We ran r²SCAN+rVV10 on the reaction NH3 → NH2* + H* (dissociative adsorption) on monolayer hexagonal BN (1.35 nm² supercell) and found that its Δμ (outward, per cell), adsorbed products minus pre-step surface is 0.06 e Å. When the etch step (*Ge)GeH2Cl + HF(g) + H2O(g) → *GeH + GeH2ClF(g) + H2O(g) (HF breaking the last Ge-Ge back bond, with H2O as the proton's relay) on H-terminated Ge(111) (one H per surface Ge atom) (1.25 nm² surface cell) is calculated with r²SCAN+rVV10, the Δμ per cell along the outward normal (final minus initial surface, any gaseous product removed) is 0.17 e Å. When the etch step (*Si)SiI3 + HF(g) → *SiH + SiI3F(g) (HF breaking the last Si-Si back bond) on H-terminated Si(111) (one H per surface Si atom) (1.15 nm² surface cell) is calculated with r²SCAN+rVV10, the change in outward dipole moment per cell from the initial surface to the transition state is -0.12 e Å, the Hirshfeld atomic charge q(F) of the reacting atom at the TS is -0.14 e, the Hirshfeld atomic charge q(H) of the reacting atom at the TS is 0.02 e and the Δμ per cell along the outward normal (final minus initial surface, any gaseous product removed) is 0.14 e Å. When the reaction O-TaCl4* + H2O → O-TaCl3(OH)* + HCl (co-reactant's ligand exchange; following O-H* + TaCl5 → O-TaCl4* + HCl; the grafted Ta is bonded to two O of the surface) on hydroxylated m-HfO2(-111) slab carrying 2.3 terminal OH and 2.3 bridging OH groups per square nanometre (1.31 nm² supercell) is calculated with r²SCAN+rVV10 (remark: the reference surface relaxed to a lower form; the saddle covers only part of the step; the surface rearranged as it relaxed), the change in outward dipole moment per cell from the initial surface to the transition state is -0.28 e Å. When the etch step F2(g) → 2 F (together on its neighbour Si), with the surface's Si-Si and Si-Ge parted, and Si-Ge formed (the first reaction of F2 near the Si-Si back bond of (*Ge)(*GeH)(*Si)SiH) on Si0.5Ge0.5(100)-(2×1):H (one H per dimer atom) (near the site: one Si that starts bonded to Si at 2.36, Si at 2.36, Si at 2.39 and Ge at 2.41 Å, 1.22 nm² cell) is calculated with r²SCAN+rVV10 (remark: one random arrangement of the alloy), the out-of-plane dipole change per cell with the reaction products still adsorbed (relative to the surface before reaction, positive outwards) is -0.10 e Å. We ran r²SCAN+rVV10 on the reaction Si2H6(g) → SiH3* + SiH3* (dissociative adsorption; SiH3 goes to the Al atom and SiH3 to the As atom) at two bonded surface atoms (bare Al and bare As) on clean (110) surface of AlAs (1.36 nm² supercell) and found that its change in outward dipole moment per cell from the initial surface to the transition state is -0.06 e Å and its Δμ (outward, per cell), adsorbed products minus pre-step surface is -0.03 e Å. We ran r²SCAN+rVV10 on the etch step HBr(g) → Br (on 1 Al) + H (on 1 O), with the surface's O-Al and O-Al parted (HBr splitting its H-Br bond, starting over Al and O) on amorphous Al2O3 with 7.2 F per nm² (1.11 nm² cell) (remark: a surface atom is also pulled from its site; one patch of a glass that a learned potential made; the surface is metastable, as it has a lower form) and found that its out-of-plane dipole change per cell with the reaction products still adsorbed (relative to the surface before reaction, positive outwards) is -0.06 e Å.